First-principles data

Q: What does r²SCAN give for V3N (space group P6322)?
A: The calculated bandgap energy is 0.0 eV.
Measurements on V3N (phase not stated) find a band gap of 0 eV (metallic, no gap).